DFT results

| Compound | Symmetry | Theory | Result |
|---|---|---|---|
| Fe2MnCo5Al4 | I4/mmm | MACE-MPA-0 (machine-learned potential) | Hill-averaged shear modulus GH 99.65 GPa; E_VRH 248.8 GPa; maximum zone-centre vibrational frequency of the computational cell 357.6 cm⁻¹; mixing energy relative to FeCo₃Al₂ and FeMn₃Al₂ in the P4/mmm structure 31.42 meV atom⁻¹; ν (Hill average) 0.248; longitudinal sound speed in the polycrystalline material 6.710 km s⁻¹ |
| Sr2Zn2In2CdGa3 | C2 | PET-OMat-S (machine-learned potential) | Hill-averaged shear modulus GH 17.85 GPa; E_VRH 46.70 GPa; maximum zone-centre vibrational frequency of the computational cell 206.0 cm⁻¹; mixing energy relative to SrZnInGa₂ and SrZnInCd₂ in the Imm2 structure 11.29 meV atom⁻¹; ν (Hill average) 0.308; longitudinal sound speed in the polycrystalline material 3.312 km s⁻¹ |
| InPO₄ | I4̄ | r2SCAN | Hill-averaged shear modulus GH 7.53 GPa; E_VRH 19.73 GPa; elastic stiffness c11 34.68 GPa; elastic stiffness c12 0.79 GPa; elastic stiffness c13 15.32 GPa |
| AlLaF₆ | R3̄ | PBEsol | Hill-averaged shear modulus GH 15.93 GPa; E_VRH 26.40 GPa; elastic stiffness c11 28.06 GPa; elastic stiffness c12 -18.29 GPa; elastic stiffness c13 3.85 GPa |